Q: What does HSE06 on r2SCAN+rVV10 geometries give for a bilayer of MoSSe (S-Mo-Se from the bottom) on MoSSe (Se-Mo-S from the bottom) in AbA BcB stacking (at +2% biaxial strain, sites lettered from the bottom, anions in capitals) (remark: not checked against measurements)?
A: The energy spacing between the highest and second-highest valence bands at K is 67 meV and the change in average atomic-site electrostatic potential from the bottom layer to the top layer is -63.8 mV.